Computed values

stannite copper zinc silicon selenide | DFT (PBEsol) | volume 21 Å³ per atom
Mg2La4TlGaN2 (I4/mmm, tetragonal) | optPBE-vdW (remark: doubtful: the cell and its end members may not have kept one structure) | ΔH_mix relative to MgLa2TlN (P4/mmm) and MgLa2GaN (P4/mmm) 4.343 meV/atom
RuCd2 (P4/mmm, tetragonal) | MACE-MPA-0 (machine-learned potential) | volume 22 Å³ per atom
Ti8LiPtCu2 (C2/m) | HSE06 hybrid DFT | mean density of states in a window of roughly ±0.4 eV centred on EF 0.454 states/eV per atom | highest Γ-point phonon frequency of the simulation cell 472.1 cm-1 | ΔH_mix relative to Ti4LiCu (Cmmm) and Ti4PtCu (Cmmm) 3.559 meV/atom
Ir2PtNi (I-4m2) | TPSS | calculated band-gap energy 0.0 eV
BaCa3Zn4Ge4 (C2/m), -2.4% uniaxial strain along [001] | HSE06 hybrid DFT | volume 23 Å³ per atom
Rb3K3Te2SSe3 (R3, rhombohedral) | r2SCAN meta-GGA | volume 39 Å³ per atom
Ge3HfO8 (C2/m) | r2SCAN meta-GGA | density 7.190 g/cm3 | mean nearest-neighbour (NN) spacing 1.908 angstrom | a 8.971 angstrom | b 5.971 angstrom | unit-cell parameter c 4.523 angstrom | lattice angle β of the conventional cell 91.06 degrees
Pb4CGe3 (P3m1, trigonal) | r2SCAN meta-GGA | calculated band-gap energy 0.0 eV
PNO (I212121) | r2SCAN meta-GGA | a 4.446 angstrom | b 4.773 angstrom | unit-cell parameter c 7.024 angstrom | density 2.717 g/cm3 | mean nearest-neighbour (NN) spacing 1.574 angstrom
Hg5S2SeTe2 (C2/m) | r2SCAN meta-GGA | enthalpy of formation -0.1 eV/atom
VPt (Pm-3m, cubic) | DFT-LDA | mean density of states in a window of roughly ±0.2 eV centred on EF 1.969 states/eV per atom | mean carrier speed at the Fermi energy 2.958 10⁵ m/s | spin polarization P close to the Fermi level 32.91 % | maximum local spin moment 1.223 Bohr magnetons
Ag4Au2TaNbSe4S4 (Pmm2, orthorhombic) | r2SCAN meta-GGA | density 5.687 g/cm3 | mean nearest-neighbour (NN) spacing 2.443 angstrom | a 8.494 angstrom | b 8.931 angstrom | unit-cell parameter c 5.941 angstrom | avg. distance from S to its 4 NNs 2.476 angstrom
Hf3ZrIr4As4 (P-43m, cubic) | HSE06 hybrid DFT | enthalpy of formation -1.1 eV/atom
Li2ZnPbO4 (I-42m, tetragonal) | DFT (PBEsol) | hole effective mass mh* harmonically averaged over directions 0.673 m₀ | isotropic shear modulus μ (Hill approximation) 28.29 GPa | Hill Young's modulus EH 75.49 GPa | elastic stiffness constant C11 116.5 GPa | elastic stiffness constant C12 84.95 GPa
Ag8SF6 (R-3, rhombohedral), biaxially strained by +1.5% in the (10-10) plane | DFT (PBEsol) | energy difference ΔE with respect to the unstrained lattice 0.700 meV/atom | avg. in-plane stress (+ = tension) 0.463 GPa